Computed values

La4AuSe3 (#13); r²SCAN+rVV10; field gradient Vzz (Au): 8.84 ×10²¹ V/m²; field gradient's asymmetry (Au): 0.29; quadrupole coupling size (Au): 117 MHz; highest NQR line (Au): 59.2 MHz
CaAuZn2Sn (#107); DFT (r2SCAN); field gradient Vzz (Au): -8.16 ×10²¹ V/m²; field gradient's asymmetry (Au): 0.00
Ni6IrZn5 (#71); DFT (r2SCAN); field gradient Vzz (Ir): -5.00 ×10²¹ V/m²; field gradient's asymmetry (Ir): 0.72; quadrupole coupling size (Ir): 98.6 MHz; highest NQR line (Ir): 53.4 MHz
Pt2TaGa (#123); DFT (r2SCAN); field gradient Vzz (Pt): 2.24 ×10²¹ V/m²; field gradient's asymmetry (Pt): 0.00; field gradient Vzz (Ta): 3.34 ×10²¹ V/m²; quadrupole coupling size (Ta): 256 MHz; highest NQR line (Ta): 54.9 MHz
La4IrTeS2 (#10); r²SCAN+rVV10; field gradient Vzz (Ir): -44.9 ×10²¹ V/m²; field gradient's asymmetry (Ir): 0.19; quadrupole coupling size (Ir): 886 MHz; highest NQR line (Ir): 446 MHz
CaYAuSe3 (P21/m); DFT (r2SCAN); field gradient Vzz (Au): 21.9 ×10²¹ V/m²; field gradient's asymmetry (Au): 0.19; quadrupole coupling size (Au): 290 MHz; highest NQR line (Au): 146 MHz
orthorhombic mercuric oxide; r²SCAN+rVV10; field gradient Vzz (Hg): -58.0 ×10²¹ V/m²; field gradient's asymmetry (Hg): 0.28; quadrupole coupling size (Hg): 543 MHz; highest NQR line (Hg): 275 MHz
PdAuBi2 (#164); DFT (r2SCAN); field gradient Vzz (Au): -17.7 ×10²¹ V/m²; field gradient's asymmetry (Au): 0.00
Ca2Cu2Au (#12); DFT (r2SCAN); field gradient Vzz (Au): 11.6 ×10²¹ V/m²; field gradient's asymmetry (Au): 0.53; quadrupole coupling size (Au): 153 MHz; highest NQR line (Au): 80.3 MHz
YIr2Al5 (Immm); DFT (r2SCAN); field gradient Vzz (Ir): 7.10 ×10²¹ V/m²; field gradient's asymmetry (Ir): 0.82; quadrupole coupling size (Ir): 140 MHz; highest NQR line (Ir): 77.5 MHz
Sc2Ni3IrSn4 (#115); DFT (r2SCAN); field gradient Vzz (Ir): -6.31 ×10²¹ V/m²; field gradient's asymmetry (Ir): 0.00
LaIr2AlB (#63); DFT (r2SCAN); field gradient Vzz (Ir): -14.9 ×10²¹ V/m²; field gradient's asymmetry (Ir): 0.08
Zr6IrAs2 (#189); DFT (r2SCAN); field gradient Vzz (Ir): 41.7 ×10²¹ V/m²; field gradient's asymmetry (Ir): 0.00; quadrupole coupling size (Ir): 823 MHz; highest NQR line (Ir): 412 MHz
CrNiPd4 (#12); DFT (r2SCAN); field gradient Vzz (Cr): -1.42 ×10²¹ V/m²; field gradient's asymmetry (Cr): 0.82; quadrupole coupling size (Cr): 5.15 MHz; highest NQR line (Cr): 2.85 MHz; field gradient Vzz (Ni): 2.69 ×10²¹ V/m²; field gradient's asymmetry (Ni): 0.62
GdAu2Si2 (I4/mmm); DFT (r2SCAN); field gradient Vzz (Gd): 0.18 ×10²¹ V/m²; field gradient's asymmetry (Gd): 0.46; quadrupole coupling size (Gd): 5.39 MHz; highest NQR line (Gd): 2.79 MHz; field gradient Vzz (Au): -12.5 ×10²¹ V/m²; field gradient's asymmetry (Au): 0.01
BaCa3Pt (#221); DFT (r2SCAN); field gradient Vzz (Ca): -5.34 ×10²¹ V/m²; quadrupole coupling size (Ca): 5.27 MHz; highest NQR line (Ca): 1.13 MHz